crystal & symmetry & theory & result \\
\hline
B₁₅PN₁₆ & No. 5 & HSE06+D3 & E_form -1.25 eV atom⁻¹ \\
Ti₃HfO₈ & No. 21 & HSE06 & calculated smallest direct gap 3.80 eV \\
FeBi₃Sr₂O₁₂ & No. 2 & r²SCAN & maximum local moment m_max 2.35 μ_B; spontaneous magnetization 0.00 T; min(E_non-FM) − E_FM -5 meV per magnetic atom \\
La3Se2F2 & R-3m & r²SCAN & mass per unit volume 6.21 g/cm3; energy relative to competing phases 91 meV per atom; cohesive energy E_c 5.57 eV atom⁻¹; electronic density of states at the Fermi level N(E_F) 0.54 per eV per atom \\